{"compound": "C", "space_group": "Fd-3m", "system": "Cl on C's site, charge +1, no free-carrier scattering", "method": "PBEsol (partly with r2SCAN force constants) + T-matrix and Boltzmann transport", "remark": "the same calculation in r2SCAN missed its lab check on dopants that give free carriers; rough, as it's largely extrapolated to long waves; from a small supercell, whose images affect the defect strongly; the force constants are rough", "κL at 300 K with 1 × 10²¹ defects/cm³ [W/(m·K)]": 143}
{"compound": "wurtzite GaN", "space_group": "P63mc", "system": "Y on Ga's site, neutral, averaged over directions", "method": "HSE06 (partly with r2SCAN force constants) + T-matrix and Boltzmann transport", "remark": "the same calculation in r2SCAN missed its lab check; from a small supercell, whose images affect the defect strongly", "lattice thermal conductivity κL (300 K, 1e17 defects/cm³) [W/(m·K)]": 238, "κ_lat(300 K) at a defect concentration of 1×10¹⁸ cm⁻³ [W/(m·K)]": 234, "phonon thermal conductivity at 300 K and a defect density of 1 × 10¹⁹ cm⁻³ [W/(m·K)]": 208, "kph (300 K, defect conc. 1e20 cm⁻³) [W/(m·K)]": 126, "κL at 300 K with 1 × 10²¹ defects/cm³ [W/(m·K)]": 45.4}
{"compound": "4H-SiC", "system": "Ag_C defect, 4H polytype, hexagonal (h) C site, charge +3, no free-carrier scattering, 1e20 defects/cm³, averaged over directions", "method": "PBEsol (partly with r2SCAN force constants) + T-matrix and Boltzmann transport", "remark": "the same calculation in r2SCAN missed its lab check on dopants that give free carriers; the defect's scattering is probably a little low; from a small supercell, whose images affect the defect strongly", "kL (T = 300 K, boundary scattering length 20 nm) [W/(m·K)]": 23.8, "kL (T = 300 K, boundary scattering length 100 nm) [W/(m·K)]": 51.4, "kL (T = 300 K, boundary scattering length 1000 nm) [W/(m·K)]": 93.1}
{"compound": "alpha-Al2O3", "space_group": "R-3c", "system": "Mn on Al's site, charge -1, 5 unpaired electrons, no free-carrier scattering, 1e20 defects/cm³, averaged over directions", "method": "HSE06 (partly with r2SCAN force constants) + T-matrix and Boltzmann transport", "remark": "the same calculation in r2SCAN missed its lab check on dopants that give free carriers; the defect's scattering is probably a little low; leaves out scattering by the defect's spin or reorientation", "kL (T = 300 K, boundary scattering length 20 nm) [W/(m·K)]": 11.1, "kL (T = 300 K, boundary scattering length 100 nm) [W/(m·K)]": 17.6, "kL (T = 300 K, boundary scattering length 1000 nm) [W/(m·K)]": 25.8}
{"compound": "monoclinic Ga2O3", "system": "Ca_Ga defect, octahedral Ga site, charge -1, no free-carrier scattering, 1e20 defects/cm³, averaged over directions", "method": "PBEsol (partly with r2SCAN force constants) + T-matrix and Boltzmann transport", "remark": "the same calculation in r2SCAN missed its lab check on dopants that give free carriers", "phonon thermal conductivity at 300 K with the defect's mass mismatch but unchanged force constants [W/(m·K)]": 16.7}
{"compound": "zinc-blende BN", "system": "Zn_i defect, charge +2, no free-carrier scattering, 1e20 defects/cm³", "method": "PBEsol (partly with r2SCAN force constants) + T-matrix and Boltzmann transport", "remark": "the same calculation in r2SCAN missed its lab check on dopants that give free carriers; the defect's scattering is probably a little low; from a small supercell, whose images affect the defect strongly", "kL (T = 300 K, boundary scattering length 20 nm) [W/(m·K)]": 50.3, "kL (T = 300 K, boundary scattering length 100 nm) [W/(m·K)]": 107, "kL (T = 300 K, boundary scattering length 1000 nm) [W/(m·K)]": 167}
{"compound": "rock-salt MgO", "system": "C_i defect, neutral, 2 unpaired electrons", "method": "r2SCAN + T-matrix and Boltzmann transport", "remark": "this method missed its lab check; leaves out scattering by the defect's spin or reorientation", "lattice thermal conductivity κL (300 K, 1e17 defects/cm³) [W/(m·K)]": 53.8, "κ_lat(300 K) at a defect concentration of 1×10¹⁸ cm⁻³ [W/(m·K)]": 53.5, "phonon thermal conductivity at 300 K and a defect density of 1 × 10¹⁹ cm⁻³ [W/(m·K)]": 51.4, "kph (300 K, defect conc. 1e20 cm⁻³) [W/(m·K)]": 39.1, "κL at 300 K with 1 × 10²¹ defects/cm³ [W/(m·K)]": 17.9}
{"compound": "beta-Si3N4", "system": "Mg_i defect, charge +2, no free-carrier scattering, 1e20 defects/cm³, averaged over directions", "method": "HSE06 (partly with r2SCAN force constants) + T-matrix and Boltzmann transport", "remark": "the same calculation in r2SCAN missed its lab check on dopants that give free carriers; the defect's scattering is probably a little low; this method makes the pure crystal's conductivity far too high; rough, as an atom is too loosely held to be harmonic", "κ_lat at 300 K with defect-induced IFC changes alone (defect mass set to zero) [W/(m·K)]": 159}